formula	theory	result
Fm-3m Cu(110) on Cmc21 Ge2ON2(110)	r2SCAN+rVV10	shortest distance across 1.89 Å; interface dipole -1.01 eV
hexagonal GaN(10-10) covered by TiSi2(010) (Cmcm)	r2SCAN+rVV10	shortest distance across 1.82 Å; interface dipole -0.294 eV
rhombohedral NaBiO3(0001) covered by fcc Pt(111)	r2SCAN+rVV10	shortest distance across 2.04 Å; interface dipole 1.98 eV
orthorhombic AlGaN2(110) [wurtzite (10-10)] covered by orthorhombic CaAg(010)	r2SCAN+rVV10	shortest distance across 2.36 Å; interface dipole -1.32 eV
P4132 Ta3Al2C(110) on Ama2 Sr2SnS4(010)	r2SCAN+rVV10	shortest distance across 2.38 Å; interface dipole 1.45 eV
orthorhombic AlGaN2(010) [wurtzite (10-10)] covered by rock-salt NdTe(100)	r2SCAN+rVV10	shortest distance across 2.43 Å; interface dipole -1.03 eV
cubic BAs(111)A covered by hexagonal Zr(0001), lattice match 3	r2SCAN+rVV10	shortest distance across 2.30 Å; interface dipole 0.671 eV
antifluorite K2Te(110) covered by tetragonal MoSi2(001)	r2SCAN+rVV10	shortest distance across 2.75 Å; interface dipole 1.93 eV
hexagonal AlN(0001)B covered by hexagonal Ti2AlC(0001), lattice match 2	r2SCAN+rVV10	shortest distance across 2.32 Å; interface dipole 1.40 eV
rhombohedral InF3(10-14) covered by B2 TbMg(100)	r2SCAN+rVV10	shortest distance across 2.14 Å; interface dipole -2.71 eV
cubic C(100) covered by orthorhombic TiSi(110)	r2SCAN+rVV10	shortest distance across 1.86 Å; interface dipole -1.02 eV
F-43m BAs(110) on Pn-3m SiC2N4(110)	r2SCAN+rVV10	shortest distance across 1.45 Å; interface dipole 0.335 eV
cubic ZnS(100) covered by hexagonal TaS2(0001)	r2SCAN+rVV10	shortest distance across 2.48 Å; interface dipole 0.223 eV
monoclinic HgCdO2(11-1) covered by rhombohedral Ni3S2(01-12)	r2SCAN+rVV10	shortest distance across 1.88 Å; interface dipole 0.936 eV
cubic GaSb(111)A covered by hexagonal NdGa2(0001), lattice match 3	r2SCAN+rVV10	shortest distance across 2.95 Å; interface dipole -0.363 eV
tetragonal MnF2(101) covered by α2-Ti3Al(10-10)	r2SCAN+rVV10	shortest distance across 1.96 Å